Sn4Ir4Ca3 in I-42m, tetragonal
functional: HSE06
electronic density of states near the Fermi level (within about 0.4 eV): 0.395 states/eV per atom

AlYLaMg in F-43m, cubic, (110) face, thickness t = 7.9 Å
functional: v2-sregTM
electronic density of states near the Fermi level (within about 0.2 eV): 0.879 states/eV per atom

GaPd2BaSb in P4/nmm, tetragonal, (100) face, thickness t = 4.6 Å
functional: HSE06
remark: doubtful: it includes the strain energy of another functional's geometry
specific surface energy: 0.65 J/m2

Ni4TiHf2Si4 in Immm, orthorhombic, neutral vacant Ni site (Va_{Ni}), 33 atoms per supercell, pure elements as reference
functional: MACE-MPA-0 (machine-learned potential)
E_f: 1.79 eV

2H-TaS2, C at the S position (C_{S}), 1 out of 16
functional: LDA
electronic density of states near the Fermi level (within about 0.4 eV): 0.467 states/eV per atom

AlW4Nb5 in P4/mmm, tetragonal, neutral vacant W site (Va_{W}) (14-fold site), 40-atom host supercell
functional: optPBE-vdW
electronic density of states near the Fermi level (within about 0.4 eV): 0.723 states/eV per atom

Al3GaSc12 in P4/mmm, tetragonal, neutral vacant Sc site (Va_{Sc}) (site 3 of 5), 32-atom host supercell
functional: optPBE-vdW
electronic density of states near the Fermi level (within about 0.4 eV): 1.304 states/eV per atom

Zn2IrTa in F-43m, cubic, (110) face, thickness t = 13.1 Å
functional: HISS
remark: doubtful: the cells may differ in a second way, such as a distortion that only some of them made, so their differences needn't come from the stated change
E_vac − EF: 4.68 eV

MgC2 in P4_2/mnm, tetragonal, (100) face, thickness t = 3.9 Å
functional: GW (G0W0 from r2SCAN)
calculated lowest direct band-gap energy E_dir: 6.808 eV

Ca4TeSF4 in Cmmm, orthorhombic
functional: PBEsol
remark: doubtful: it relaxed to a cell whose proportions differ from the given one's by over 8%
K0: 64 GPa

Co2BaB2 in I4/mmm, tetragonal
functional: mBEEF
electronic density of states near the Fermi level (within about 0.2 eV): 0.335 states/eV per atom

Sr3GeO5 in I4/mcm, tetragonal, B at the Ge position (B_{Ge}), 1 out of 4
functional: HSE06
calculated maximum gap around the Fermi energy: 4.464 eV
calculated occupied-unoccupied gap: 0.000 eV
total spin magnetic moment of the cell: 1 μB
highest spin magnetic moment among all atomic sites: 0.206 μB